{"formula": "Al4P2AsSb", "sg": "#25", "xc": "DFT (PBEsol)", "calculated bandgap energy [eV]": 0.5}